[optB88-vdW//r2SCAN+rVV10] low-cristobalite SiO2(101) carrying 4.9 single (non-geminal) silanols per nm², reaction O-H* + Ru(tmm)(CO)3 → O-Ru(CO)3(tmm·H)* (Ru(tmm)(CO)3 = tricarbonyl(trimethylenemethane)ruthenium) at a full inhibitor layer of (dimethylamino)trimethylsilane (bound by SiMe3(NMe2) + H* → SiC3H9* + C2H7N; 2.5 per nm²), less one molecule per cell,, 1.63 nm² periodic slab model (remark: not checked against measurements): transition-state energy relative to the separated reactants = 0.20 eV, activation energy from the adsorbed state = 1.14 eV, inhibitor-induced shift in transition-state energy (inhibited minus uninhibited surface, each at its best site) = -0.17 eV, reaction energy to the adsorbed products, relative to the separated reactants = -0.86 eV
[transition-state theory on r2SCAN+rVV10] bare TiN(100) slab, reaction [C3H4F3S]* + Ru(EtCp)2 → EtCp* + [C3H4F3S]Ru(EtCp) (Ru(EtCp)2 = bis(ethylcyclopentadienyl)ruthenium) at a full inhibitor layer of CF3C2H4SH (bound by CF3C2H4SH → C3H4SF3* + ½ H2; 5.6 per nm²), 1.78 nm² supercell, gas pressure 10 Pa (remark: not checked against measurements; from a constrained structure, not a true saddle; the final products' energy is unknown; with estimated vibrations): log10(r_net / s⁻¹) per site at 150 °C, competing reactions neglected = -138.9, log10(r_net / s⁻¹) per site at 250 °C, competing reactions neglected = -112.5, log10(r_net / s⁻¹) per site at 350 °C, competing reactions neglected = -94.6
[rev-vdW-DF2//r2SCAN+rVV10] bare W(110), reaction Ru(EtCp)2 → Ru(EtCp)* + EtCp* (Ru(EtCp)2 = bis(ethylcyclopentadienyl)ruthenium) at a full inhibitor layer of butanethiol (bound by BuSH → C4H9S* + ½ H2; 6.1 per nm²), 1.48 nm² cell (remark: not checked against measurements; from a constrained structure, not a true saddle; the inhibitors move aside, over an unknown barrier): transition-state energy relative to the separated reactants = 10.41 eV, activation energy from the adsorbed state = 10.81 eV, inhibitor-induced shift in transition-state energy (inhibited minus uninhibited surface, each at its best site) = 13.29 eV
[ωB97M-V//r2SCAN+rVV10] amorphous HfO2 with 6.7 OH per nm², reaction HfCl4 → HfCl3* + Cl* at a full inhibitor layer of methanethiol (bound by MeSH + OH* → CH3S* + H2O; 3.3 per nm²), 1.19 nm² cell (remark: not checked against measurements; from a constrained structure, not a true saddle; one patch of a glass that a learned potential made; the constraint may raise the top): transition-state energy relative to the separated reactants = -1.09 eV, activation energy from the adsorbed state = 0.68 eV, inhibitor-induced shift in transition-state energy (inhibited minus uninhibited surface, each at its best site) = 1.46 eV
[transition-state theory on r2SCAN+rVV10] bare Cu(111), reaction [C6H6N]* + HfCp2Me2 → Me* + [C6H6N]Hf(C5H5)2Me (HfCp2Me2 = bis(cyclopentadienyl)dimethylhafnium) at a full inhibitor layer of aniline (bound by aniline → C6H6N* + ½ H2; 5.4 per nm²), less one molecule per cell,, 1.48 nm² cell, gas at 10 Pa (remark: not checked against measurements; a surface atom is drawn up, over an unknown barrier; an inhibitor lifts off the surface, over an unknown barrier; from a constrained structure, not a true saddle; with estimated vibrations): log10(r_net / s⁻¹) per site at 150 °C, competing reactions neglected = -16.9, log10(r_net / s⁻¹) per site at 250 °C, competing reactions neglected = -13.7, log10(r_net / s⁻¹) per site at 350 °C, competing reactions neglected = -11.8
[r2SCAN+rVV10] clean ruthenium (10-10) surface, inhibitor layer of butanethiol (bound by BuSH → C4H9S* + ½ H2), supercell area 0.92 nm², surface density 1.1 molecules per nm² (remark: its electronic state is in doubt): fractional coverage based on van der Waals radii = 0.37, maximum pinhole diameter = 5.9 angstrom, average height of each molecule's highest atom above the surface = 3.9 angstrom